Simulation summary

According to rev-vdW-DF2, a N(CH3)2 adsorbate on Si-terminated NbSi2(10-12) bearing 5.9 C atoms nm⁻² (simulation cell of 1.53 nm² in the surface plane) (remark: the surface itself rearranges; the layer rearranges into a lower form than its reference; the search may have missed a lower arrangement of the layer; the layer is metastable) has a shortest bond from adsorbate N to surface Si of 1.74 Å, a longest C-H bond length within the adsorbate of 1.11 Å and a longest C-N bond length within the adsorbate of 1.46 Å.